Computed values

HCHO* → HCO* + H* on Ir(111) already carrying 7.8 × 10¹⁴ CO/cm², lateral cell area: 1.03 nm² by harmonic transition-state theory on optB88-vdW//rev-vdW-DF2 (remark: the same calculation in rev-vdW-DF2 missed its lab check on clean surfaces' barriers; the layer rearranges into a higher form than its reference, and a lower one may exist; the saddle is mainly another motion than the bond's breaking) → decadic logarithm of the forward rate coefficient in s⁻¹ at 200 °C 10.8, decadic logarithm of the forward rate coefficient in s⁻¹ at 300 °C 11.1, decadic logarithm of the forward rate coefficient in s⁻¹ at 400 °C 11.3, 300 °C reverse rate constant per site at unit coverages, log10(k/s⁻¹) 5.9
reaction Rh(cod)(Cp)* → Rh(cyclo[CH2CH2CHCHCH2CHCHCH])(Cp)* + H* on Rh(111) precovered with 7.6 CO per nm², 1.57 nm² cell, cod: 1,5-cyclooctadiene by harmonic transition-state theory on r²SCAN+rVV10//rev-vdW-DF2 (remark: the same calculation in rev-vdW-DF2 missed its lab check on clean surfaces' barriers; the barrier may be too high, as the path starts above the reactants' lowest state; the slab's lower magnetic state isn't used; may be too fast, as any rise to the separated fragments isn't counted) → decadic logarithm of the forward rate coefficient in s⁻¹ at 200 °C 0.7, decadic logarithm of the forward rate coefficient in s⁻¹ at 300 °C 3.0, decadic logarithm of the forward rate coefficient in s⁻¹ at 400 °C 4.6
the reaction Ru(acac)2(CO)2* + O* → Ru(CH3C(O)CHC(CH2)O)(acac)(CO)2* + OH* on Ru(10-15) precovered with 5.9 O per nm², 1.69 nm² cell, acac: acetylacetonate by harmonic transition-state theory on rev-vdW-DF2 (remark: this method missed its lab check on clean surfaces' barriers; the layer rearranges into a higher form than its reference, and a lower one may exist; the search may have missed a lower arrangement of the layer; may be too fast, as any rise to the separated fragments isn't counted) → log10 of the forward rate constant in s⁻¹ at 200 °C, per site at unit coverages -1.9, log10 of the forward rate constant in s⁻¹ at 300 °C, per site at unit coverages 0.7, log10 of the forward rate constant in s⁻¹ at 400 °C, per site at unit coverages 2.5
reaction Mo(CH2CHCH2)Cp(CO)2* + O* → Mo(cyclo[CCHCHCHCH])(CH2CHCH2)(CO)2* + OH* on Mo(321) precovered with 10.8 O per nm², lateral cell area: 1.67 nm² by harmonic transition-state theory on rev-vdW-DF2 (remark: this method missed its lab check on clean surfaces' barriers; an adsorbed state may be short-lived; it may split as it lands; may be too fast, as any rise to the separated fragments isn't counted) → log10 of the forward rate constant in s⁻¹ at 200 °C, per site at unit coverages -6.1, log10 of the forward rate constant in s⁻¹ at 300 °C, per site at unit coverages -2.8, log10 of the forward rate constant in s⁻¹ at 400 °C, per site at unit coverages -0.5